Simulation summary

| compound | space group | system | method | remark | magnetization M [Bohr magnetons per atom] |
|---|---|---|---|---|---|
| orthorhombic VRhCoNi | Pmmm | on the lattice of VRhCoPt | r2SCAN | doubtful | 0.21 |
| orthorhombic FePtPdNi | Pmm2 | - | AM05 | - | 1.13 |
| tetragonal ScCoC | P4_2/mmc | spins alternating (100) planes | PBEsol | doubtful | 0.00 |
| trigonal TaNb2MoCo8 | P3m1 | - | HISS | doubtful: the cell isn't fully relaxed | 1.60 |
| tetragonal perovskite KMnF3 | I4/mcm | +3% uniaxial strain along [001], other dimensions held | HSE06 | not the ground state | 1.00 |
| tetragonal VCo3 | I4/mmm | - | r2SCAN | doubtful | 0.72 |
| Ba4Co2AuZn | P-6m2 | on the lattice of Ba4Rh2AuZn | r2SCAN | - | 0.30 |
| tetragonal V4CrCo3 | P4/mmm | +2% biaxial strain in the (001) plane | mBEEF | - | 0.66 |
| tetragonal Cr5Ir | P4/mmm | at 2 GPa | PBEsol+SOC | doubtful | 0.10 |
| LaMoO4 | I41/a | - | PBEsol | - | 0.17 |
| trigonal Ba3Mn2FeO9 | P3m1 | +1.5% biaxial strain in the (0001) plane | HSE06 | - | 0.27 |
| cubic ordered PuAs0.75P0.25 | Pm-3m | +0.5% biaxial strain in the (001) plane | PBEsol | - | 2.49 |